At the RPA, on RPBE's structures level, a Hf2Mo2C3(0001) slab (space group R-3m) (sites: 2) shows a CO adsorption energy (RPA) of -1.79 eV.
According to RPA, on RPBE's structures, a CaRh3B2(10-10) slab (space group P6/mmm) (sites: 1) has a CO adsorption energy (RPA) of -1.82 eV.